DFT results

Within r²SCAN+SOC, a neutral Cu vacancy (12-fold site) in Ag2Cu (space group P-3m1) (36-atom cell, Cu-rich) (remark: doubtful: it includes the strain energy of another functional's geometry) is found to have a formation energy E_f of 0.85 eV.
Within HSEsol, MoAl (space group Fd-3m, no. 227) is found to have a calculated E_g of 0.00 eV.
Ca2WO5(001) surface (space group C2, no. 5) (thickness t = 21.5 Å) was studied in BLYP, where its electron affinity χ equals 1.37 eV.
Within HSE06, CaZn (space group Cmcm, no. 63) is found to have a DOS near E_F (about ±0.4 eV) of 0.619 states/eV per atom.
Within r²SCAN, a neutral Ti vacancy (next to 12 Al) in Ti3CoAl8 (space group P2/m) (24-atom cell, from the pure elements) is found to have a formation energy E_f of 2.35 eV.
The N_S defect in ordered PbS0.5Se0.5 (space group P4mm, no. 99) (substitution level 1/8) was studied in r²SCAN (remark: doubtful: it includes the strain energy of another functional's geometry), where its substitution energy equals 3.48 eV.
Within r²SCAN, TaPtAl (space group F-43m, no. 216) is found to have a Hill-averaged shear modulus G_H of 88.40 GPa, a Hill-averaged Young's modulus of 229.6 GPa, an elastic stiffness constant C11 of 279.8 GPa, an elastic stiffness constant C12 of 144.9 GPa, an elastic stiffness constant C44 of 106.0 GPa and a Poisson's ratio ν_H in the Hill approximation of 0.298.
A (100) film of MnAl3 (about 9 Å thick) was studied in r²SCAN (remark: doubtful), where its workfunction equals 3.78 eV.